DFT results

PET-MAD-S 1.6+D3(BJ) (machine-learned potential) predicts that an ultrathin sheet of Sn3S4Se2 (space group C2/m) (2 ML) has a cleavage energy of 0.31 J/m2. DFT-r2SCAN gives Hf2CoNi6 intermetallic (space group C2/m) a calculated band gap of 0.00 eV. DFT-r2SCAN predicts that a neutral Ir vacancy (site 1 of 3) in RuIr3 (space group C2/m) (32-atom cell) has a mean outward shift of the defect site's first shell of neighbours of -0.019 Å and a largest shift of a host atom of 0.036 Å. AM05 predicts that Ca4AsP7 (space group Cm) (remark: doubtful: it includes the strain energy of another functional's geometry) has an energy of mixing from CaAs2 and CaP2 in the P21/m structure of -7.199 meV/atom. DFT-HSE06 gives a neutral carbon vacancy (Vac_C) (site 2 of 2) in vanadium aluminum carbide V5Al2C3 (space group R-3m) (40-atom host supercell, chemical potentials taken from the elemental phases) (remark: doubtful: it includes the strain energy of another functional's geometry) a defect formation energy of 1.64 eV. EAM (force field) gives the (110) surface of TiW8 intermetallic (space group I4/mmm) (d_slab = 13.4 Å) a surface energy of 2.65 J/m2. DFT-PBEsol predicts that the (010) surface of scandium indium aluminum nitride Sc2InAl2N5 (space group Imm2) (d_slab = 4.4 Å) has an ionization energy of 4.21 eV. r2SCAN50 predicts that Ga2AsSb (space group P3m1) (remark: doubtful) has a calculated widest gap near the Fermi level of 2.129 eV and a calculated gap between filled and empty levels of 2.129 eV. In the lab, GaAs0.5Sb0.5 (alloy, F-43m) shows a band gap of 0.81 eV. DFT-HSE06 gives a neutral Zr-on-Mg antisite in Mg4Zr5 (space group I4/mmm) (27-atom cell) a density of states within about 0.4 eV of the Fermi level of 0.803 states/eV per atom. r2SCAN+SOC predicts that a neutral cesium vacancy (V_Cs) in cesium beryllium bromide CsBeBr3 (space group C2/m) (40-atom host supercell, chemical potentials taken from the elemental phases) (remark: doubtful: it includes the strain energy of another functional's geometry) has a defect formation energy of 5.53 eV. r2SCAN+SOC predicts that the (11-20) surface of Cu3Sn intermetallic (space group P6_3/mmc) (d_slab = 5.5 Å) (remark: doubtful: it includes the strain energy of another functional's geometry) has a surface energy of 0.95 J/m2. DFT-PBEsol predicts that Y2GaTe (space group R-3m) has a lattice constant a of 4.038 Å, a lattice constant c of 22.44 Å, a density of 5.898 g/cm³, a mean distance to the nearest neighbour of 2.958 Å and a shortest distance between two atoms of 2.926 Å. DFT-PBEsol gives a (10-10) film of Sr2LaAg6 (about 14 Å thick ({11-20} on the underlying hexagonal axes)) a density of states within about 0.2 eV of the Fermi level of 0.532 states/eV per atom. DFT-PBEsol gives SrMg6Al2 intermetallic (space group P4/mmm) a density of states within about 0.4 eV of the Fermi level of 0.418 states/eV per atom, a shear modulus (Hill average) of 21.43 GPa, a Young's modulus (Hill average) of 54.49 GPa, an elastic constant C11 of 65.43 GPa, an elastic constant C12 of 19.72 GPa and an elastic constant C13 of 34.40 GPa. DFT-HSE06 gives RbCdSbBr2Cl4 (space group C2) a calculated band gap of 4.10 eV. DFT-PBEsol gives the (110) surface of MnCu3Al4 intermetallic (space group P4/mmm) (d_slab = 4.1 Å) a net moment of 0.39 μB/atom. DFT-HSE06 gives SnAg2SeTe2 (space group Cmc2_1) a volume of 31.9 Å³/atom. DFT-PBEsol gives the (110) surface of Fe3PtPd2 intermetallic (space group Pmmm) (d_slab = 8.7 Å) a surface energy of 2.05 J/m2. PET-OMAD-S+D3(BJ) (machine-learned potential) gives Cd2Mg2STe3 (space group Cm) a volume of 29.8 Å³/atom. r2SCAN+rVV10 gives TaCo7 intermetallic (space group Fm-3m) a density of states within about 0.4 eV of the Fermi level of 0.751 states/eV per atom, a spin polarisation near the Fermi level of -72.52 % and a largest spin moment on one atom of 2.091 μB. DFT (LDA) gives the barium strontium thallium oxide BaSrTl4O4 (space group P2/m) a volume of 20.3 Å³/atom. r2SCAN+SOC gives a zirconium-for-barium substitution (Zr_Ba) in barium strontium indium oxide Ba2SrInO (space group P4/mmm) (substituted fraction x = 1/12) a density of states within about 0.4 eV of the Fermi level of 0.547 states/eV per atom. PET-OMAD-S (machine-learned potential) gives the (110) surface of In2AlAs3 (space group C2221) (11.3 Å film) a surface energy of 0.81 J/m2. r2SCAN+SOC predicts that an iridium-for-platinum substitution (Ir_Pt) in L10 PtCo (x_Ir = 12.5%) has a density of states within about 0.4 eV of the Fermi level of 0.888 states/eV per atom, a net spin moment of the cell of 19.54 μB, a largest spin moment on one atom of 2.103 μB and a largest orbital moment on one atom, in size of 0.095 μB. DFT-HSE06 predicts that TlAsF6 (space group R-3) has a calculated smallest direct gap of 6.616 eV. DFT-r2SCAN gives In8P6AsSb (space group Pm) a calculated gap between filled and empty levels of 0.172 eV. DFT-r2SCAN gives the (110) surface of MgAgBi intermetallic (space group F-43m) (d_slab = 7.0 Å) a work function of 4.12 eV. HISS predicts that the (001) surface of IrCo intermetallic (space group I4_1/amd) (d_slab = 9.3 Å) has a calculated band gap of 0.00 eV. B3PW91 predicts that Sn substituting for As in Rb5AgAs2 (space group R-3m) (1 in 8) (remark: doubtful) has a calculated widest gap near the Fermi level of 0.931 eV and a calculated gap between filled and empty levels of 0.931 eV. DFT-r2SCAN gives β-molybdenum monoboride (space group Cmcm) a density of states within about 0.4 eV of the Fermi level of 0.412 states/eV per atom. DFT-r2SCAN gives Sr2Li4AsPH2 (space group Amm2) a hole mass (harmonic mean over directions) of 0.436 m_e, a shear modulus (Hill average) of 32.32 GPa, a Young's modulus (Hill average) of 76.73 GPa, a highest zone-centre vibration of the computed cell of 1018 cm⁻¹, an energy of mixing from Li2SrAsH and Li2SrPH in the Cmcm structure of 1.378 meV/atom and a Poisson's ratio (Hill average) of 0.187. DFT-r2SCAN predicts that a neutral aluminum-on-titanium antisite (Al_Ti) in magnesium titanium aluminum sulfide Mg2Ti3AlS8 (space group R-3m) (simulation box of 28 atoms) has a mean outward shift of the defect site's first shell of neighbours of -0.061 Å and a largest shift of a host atom of 0.064 Å.